With PBEsol, we obtain for InGaAsP [P-4m2] (under uniaxial strain of -1.5% in the [001] direction) a min. optical phonon freq. at Γ (imag. as negative) of 47.90 cm⁻¹.